crystal & space group & system & functional & result \\
\hline
CoSbTa & F-43m & - & r2SCAN meta-GGA & atomic volume 17 Å³/atom \\
CoO$_6$SbSr$_2$ & R-3 & NSP calculation & r2SCAN meta-GGA & mass density 6.37 g/cm3; atomization energy per atom 4.99 eV atom⁻¹ \\
HfMnO$_6$Ta$_2$ & Imm2 & - & r2SCAN+U & calculated minimum vertical gap between the valence and conduction bands 0.70 eV \\
F$_{11}$Fe$_4$ & P1 & - & r2SCAN+U & calculated minimum vertical gap between the valence and conduction bands 0.61 eV \\
LiPSi & Imm2 & - & HSEsol & calculated minimum vertical gap between the valence and conduction bands 0.66 eV; mass density 2.09 g/cm3 \\
AlNi$_4$Si & P-6 & - & r2SCAN meta-GGA & mass density 7.30 g/cm3; signed distance to the hull of all other phases (positive above) 59 meV per atom; atomization energy per atom 4.95 eV atom⁻¹; electronic density of states at the Fermi level N(E$_F$) 0.54 per eV per atom \\
Lu2CrO6 & Ccce & - & HSE06 hybrid DFT & calculated VBM–CBM gap 2.5 eV \\
Ba$_4$Na$_9$O & R3 & - & r2SCAN meta-GGA & atomic volume 44 Å³/atom \\